Task: estimate the PW6B95-D3(BJ)//ωB97X-D3(BJ) result for the gas-phase ligand exchange MoCp2Cl2 + Si2H6 → MoHCp2Cl + SiH3SiH2Cl (remark: not checked against measurements).
Answer: enthalpy of activation at 298 K (singlet pathway, from separated reactants) 115.4 kJ/mol

Task: estimate the r²SCAN+rVV10 result for the reaction Si-O + HF → Si-F + H-O of one molecule with one Si-O bond in glassy Na2Si2O5 (at a typical Si–O–Si linkage of 130°, breaking bond 1.64 Å, target Si bonded to 4 O, leaving O to 2 Si) (remark: this method missed its lab check on reaction energies; a learned potential made the glass; other bonds change too; the search is unsure in glasses with a metal).
Answer: energy of the product minus that of the free molecule plus the empty glass 0.10 eV

Task: estimate the DD-PBE0 on HSE06 geometries result for Li_Zn-Mg_Zn in monoclinic indium gallium zinc oxide (P2/m, no. 10) (Ga and Zn ordered in rows, charge 0, spin 1/2, about C1 symmetry, nucleus: Mg with 5 O at 1.97 to 2.17 Å, part of the defect, 4.1 Å from the atom with the most spin) (remark: the isotropic part lacks core polarization).
Answer: isotropic hyperfine constant a(²⁵Mg) 0.14 MHz and ²⁵Mg axial hyperfine parameter b (A∥ = a + 2b) -0.07 MHz

Q: What does harmonic transition-state theory on optB88-vdW//rev-vdW-DF2 give for the dissociation of adsorbed Al(CH3)2Cl into adsorbed Al(CH3)2 and adsorbed Cl on the Al-terminated (100) surface of RuAl precovered with 5.6 Cl per nm² (supercell area of 1.07 nm²) (remark: the same calculation in rev-vdW-DF2 missed its lab check on clean surfaces' barriers; the search may have missed a lower arrangement of the layer; any barrier to entering the layer is left out; only an estimate, as no saddle converged; may be too fast, as any rise to the separated fragments isn't counted)?
A: The log₁₀ of the reaction probability per gas-surface collision at 300 °C, without blocking by the layer is -1.6.

Task: estimate the PBEsol result for interstitial platinum (Pt_i) diffusion in hexagonal lanthanum sesquioxide (P-3m1, no. 164) (path: the lowest for long-range travel within one plane, charge 0) (remark: a rival form or path lies close; not checked against measurements).
Answer: minimum eigenvalue of ΔP_ij = P_ij(saddle) − ⟨P_ij(ground state)⟩, averaged over orientations, P being the elastic dipole tensor (positive for expansion) -6.4 eV, intermediate principal value of the saddle-point elastic dipole tensor relative to the orientation-averaged ground state (positive = expansive) -1.6 eV and largest principal value of the saddle-point elastic dipole tensor relative to the orientationally averaged ground-state dipole tensor (positive for lattice expansion) 0.5 eV

Q: What does PBEsol ΔSCF on r²SCAN+rVV10 geometries give for a Mo atom (bonded to O and 4 Cl, and to 2 Si and Ti of the surface) of intact adsorbed MoOCl4 on clean C54-TiSi2(001) slab (adsorbate coverage of 0.64 per nm²) (remark: its lab check passed, but had no case like this; the thin slab distorts; the surface is metastable, as it has a lower form; partly dissociated, with a bond stretched by over 18%; its calibration, in a metal, may not carry over; at best metastable, as a reacted form is lower; about the mean of a spin-split line; less sure for a transition metal in a compound)?
A: The binding energy of the Mo 3d5/2 photoemission line (zero at the Fermi level, calibrated using one measured line) is 228.38 eV.

Task: estimate the HSE06 result for Mg_Si-Sc_Si in 4H-carborundum (4H polytype, charge -1, spin 1, on the hexagonal site of Si and the quasi-cubic site of Si, about C1 symmetry, nucleus: Si with 4 C at 1.85 to 1.89 Å, 3.44 Å from the atom with the most spin) (remark: the ground state is unsure; the isotropic part lacks core polarization).
Answer: isotropic part of the ²⁹Si hyperfine tensor 15.1 MHz and axial spin-dipolar term b of the ²⁹Si A-tensor (A∥ = a_iso + 2b) -0.63 MHz

Q: What does r²SCAN on HSE06 geometries give for the point defect Ta_Al in alpha-aluminum(III) oxide (charge 0, spin 1, about C3 symmetry, nucleus: Al with 6 O at 1.84 to 1.98 Å, 3.57 Å from the atom with the most spin, mean of 3 alike) (remark: the sign means little, as η is near 1)?
A: The ²⁷Al C_Q is 2.27 MHz.

Q: What does HSE06 give for Na on Mg's site next to interstitial H in MgO (Fm-3m) (charge -1, spin 1/2, about C3v symmetry, nucleus: Mg with 1 H at 1.86 Å and 6 O at 2.09 to 2.19 Å, 1.86 Å from the atom with the most spin, mean of 3 alike) (remark: this charge is never the stable one; the isotropic part lacks core polarization)?
A: The isotropic hyperfine constant a(²⁵Mg) is 2.16 MHz and the ²⁵Mg axial hyperfine parameter b (A∥ = a + 2b) is -0.83 MHz.

Q: What does r²SCAN+rVV10 give for a neutral Al atom on Si's site in clean strained Si(001)-(2×1), ε_∥ = −1.5% (2.29 nm² supercell) (remark: this method missed its lab check; includes a rearrangement of the surface; may include the trapping of the dopant's carrier)?
A: The E_seg, 9th → 2nd layer (negative if favorable) is -0.74 eV, the ΔE_seg (L9 → L3, sub-dimer-row site), <0 favourable is -0.86 eV and the fourth-layer segregation energy under a dimer row, referenced to the ninth layer, negative if favourable is -0.33 eV.

Q: What does TASK on r²SCAN geometries give for SrTiO3 in the cubic Pm-3m structure with 6.25% of the Ti atoms replaced by W (1.0×10²¹ cm⁻³) (neutral dopants in a periodic supercell, undoped r2SCAN lattice parameters, without SOC) (remark: not checked against measurements)?
A: The Fermi level relative to the conduction band minimum is 0.258 eV.

Task: estimate the RPBE//rev-vdW-DF2 result for SiFI(ads) → SiI(ads) + F(ads) on tetragonal MoSi2(110) (Mo/Si termination) (remark: not checked against measurements).
Answer: ΔE_r (each adsorbed species calculated separately) 0.25 eV

Task: estimate the PBEsol result for the point defect Zr_i in cubic scandium sesquioxide (in the energetically most favorable arrangement on its migration route) (remark: not checked against measurements).
Answer: minimum eigenvalue of the elastic dipole tensor P(q = +4), electron chemical potential at the VBM (positive for a defect that expands the host) 17.2 eV, intermediate principal value of the force dipole tensor (elastic dipole, positive for dilation of the crystal) in the +4 charge state, E_F at the valence band top 18.2 eV and highest principal component of the elastic dipole tensor, P_max (charge state +4, Fermi level at the valence band maximum, positive for expansion of the host) 20.9 eV

Task: estimate the PBEsol (partly with r²SCAN force constants) + T-matrix and Boltzmann transport result for the point defect Fe_i in cubic carbon (Fd-3m, no. 227) (defects of charge +2 at 1×10²⁰ cm⁻³, 300 K, single-mode relaxation time approximation, no scattering by free electrons or holes) (remark: the same calculation in r2SCAN missed its lab check on dopants that give free carriers; from a small supercell, whose images affect the defect strongly).
Answer: frequency below which phonons contribute 50% of κ_L 3.5 THz and cutoff phonon mean free path for 50% accumulation of κ_lat 1200 nm

Task: estimate the r2SCAN result for vacancy-mediated beryllium diffusion in cubic Mo3Al (Pm-3n, no. 223) (starting from an Be_Mo–V_Mo pair, whose minimum-energy arrangement puts Be on the Al sublattice) (remark: not checked against measurements; the host rearranges differently round the pair and the lone vacancy).
Answer: solute–vacancy binding energy (positive = attractive) 0.72 eV

Q: What does ωB97X-D3(BJ) give for gaseous Ti(CH3)(NH2)Cl2?
A: The μ_tot is 2.90 D.

Q: What does r²SCAN ΔSCF on r²SCAN+rVV10 geometries give for a surface O atom (bonded to H and Zn, and to Ga of the adsorbate; 0.4 Å above the adsorbate-free surface's top heavy atom) beside the adsorbed product of the step O-H* + O-GaMe2* → (O)2GaMe* + CH4 (earlier: GaMe3 binds at O-H and loses Me as CH4) on (0001) face of wurtzite-structure ZnO after hydroxylation, carrying 5.6 OH bridges per nm² (adsorbate coverage of 0.92 per nm²) (remark: its lab check passed, but had no case like this; the slab has an unscreened polarization field; the slab's own field lowers the top's lines by roughly 0.2 eV against the substrate's; the product may have lower forms)?
A: The E_B(O 1s) (adsorbate-free surface E_vac = 0, calibrated to one experimental line) is 534.71 eV, the ΔE_B(O 1s) relative to the substrate line is 1.43 eV and the initial-state term of ΔE_B(O 1s) relative to the substrate line is 0.38 eV.

Task: estimate the PBEsol on HSE06 geometries result for Ga on Zr's site next to a vacancy of O in monoclinic ZrO2 (P21/c) (charge -2, spin 1/2, on the O site with 3 Zr at a mean 2.09 Å, about C1 symmetry, nucleus: Zr with 7 O at 2.09 to 2.27 Å, 3.36 Å from the atom with the most spin) (remark: not checked against measurements).
Answer: quadrupole interaction constant eQV_zz/h for zirconium-91 -21.3 MHz

Task: estimate the r²SCAN+rVV10 result for polar orthorhombic (Pca21) HfO2 with Ca on 6.25% of the cation sites and compensating vacancies on 3.12% of the O sites (on a (111) polar-phase template at -2% epitaxial strain, in its own energetically favored orientation, one Hf30Ca2O62 quasirandom configuration).
Answer: average effective coordination number of Ca 5.9, mean Ca bond length 2.286 Å, average effective coordination number of Hf 6.6, mean Hf bond length 2.111 Å, average effective coordination number of O 3.4 and mean O bond length 2.115 Å

Task: estimate the r²SCAN+rVV10 result for the ligand transfer F* + WCl6 → Cl* + WFCl5, which hands Cl to a top Si atom (originally bonded to 3 O and 1 F) on crystalline SiO2 in the α-cristobalite form, (101) face, with 4.9 F atoms/nm² (1.63 nm² supercell).
Answer: length of the newly formed Cl-Si bond in the product 2.01 Å

Task: estimate the optB88-vdW//rev-vdW-DF2 result for SiHI2 on the CO-modified CoSi2(111) slab (silicon termination, initial CO surface density 3.6 per nm²) (supercell area of 1.12 nm²) (remark: the same calculation in rev-vdW-DF2 missed its lab check on clean surfaces).
Answer: formation energy relative to HI(g), SiH4(g) and H2(g) -2.40 eV

Q: What does HSE06 on r²SCAN geometries give for a Zn atom (bonded to 4 O; 3.56 Å from the defect) at an O vacancy (charge 0; the missing O was bonded to 3 In and 1 Zn; nearest metals In at 1.9 Å, Zn at 1.9 Å, In at 2.1 Å, In at 3.2 Å and Zn at 3.5 Å) in non-crystalline In–Ga–Zn oxide with [In]:[Ga]:[Zn] = 3:2:1 (remark: such values missed their lab check; a learned potential made the glass; it may ionize in a larger cell)?
A: The ⁶⁷Zn quadrupolar coupling constant C_Q is -20.7 MHz.

Task: estimate the harmonic transition-state theory on r²SCAN+rVV10//rev-vdW-DF2 result for the reaction Rh(acac)(cod)* + O* → Rh(acac)* + cyclo[CH(O)CH2CH2CHCHCH2CH2CH]* on Rh(111) precovered with 7.6 O per nm² (1.57 nm² cell, acac: acetylacetonate, cod: 1,5-cyclooctadiene) (remark: the same calculation in rev-vdW-DF2 missed its lab check on clean surfaces' barriers; the layer rearranges into a higher form than its reference, and a lower one may exist; the layer has a lower arrangement that the search missed; the barrier may be too high, as the path starts above the reactants' lowest state; the search may have missed a lower arrangement of the layer; the barrier may be too low, as DFT didn't follow the whole path; DFT didn't follow the whole path; the slab's lower magnetic state isn't used; may be too fast, as any rise to the separated fragments isn't counted).
Answer: lg(k_f/s⁻¹) at 200 °C, site-normalised, unit coverages -29.5, lg(k_f/s⁻¹) at 300 °C, site-normalised, unit coverages -22.3 and lg(k_f/s⁻¹) at 400 °C, site-normalised, unit coverages -17.3

Q: What does r2SCAN give for La on Ru's site in amorphous Ru50Zr50 (mean over sites) (remark: a learned potential made the glass)?
A: The q_Bader(La) is 0.62 e, the V_B(La) is 21.5 Å^3, the μ(La) is 0 μB and the distance from La to its nearest neighbor is 2.50 Å.